DFT results

LAK predicts that F_O in the TiN(111)–m-HfO2(001)–TiN(111) capacitor stack (distance to the outermost electrode plane 8.4 Å, interface 1, in HfO2 (monoclinic), coordination 3 Hf, sheet density 6.3×10¹³ cm⁻²) (remark: one site in one model) has a number of electrons transferred from the defect to the electrode (Bader) of -0.05 and a Bader charge of the F atom of -0.82 e.